As substituting for Ge or Si at the interface of Ge grown on Si0.25Ge0.75(001), 1.59×10¹⁴ per cm² | r2SCAN (remark: the alloy is an ordered stand-in) | energy difference ΔE (Ge site in the bulk-like region of Si0.25Ge0.75 minus main interfacial site): 0.00 eV | energy difference ΔE (Si site in the bulk-like region of Si0.25Ge0.75 minus main interfacial site): 0.07 eV | E(Si site, 6th atomic layer of Si0.25Ge0.75) − E(main interface site): 0.07 eV | energy difference (Ge site in the 3rd atomic plane of Si0.25Ge0.75 minus main interface site): 0.00 eV | energy at the Ge site in the second atomic layer of Si0.25Ge0.75 relative to the main interface site: 0.00 eV | energy on the Ge site in the first atomic layer of Si0.25Ge0.75 relative to the main interface site: 0.03 eV
Al(001)/Ge(001) contact with an interfacial Cl interstitial, 1.55×10¹⁴ per cm² | r2SCAN (remark: another sort of site lies lower; a lone dopant may differ; an idealized interface; this method failed its lab check) | energy difference, interstitial in the Ge interior minus principal interface site: 2.17 eV | E_rel of the interface interstitial vs. the main interface site: 0.00 eV | energy of the substitutional solute in the first atomic layer on the Al side, relative to the primary interface site: 0.12 eV | energy difference, interstitial in the Al interior minus principal interface site: 2.99 eV | substitutional impurity energy in the bulk of the aluminum, referenced to the principal interfacial site: 1.54 eV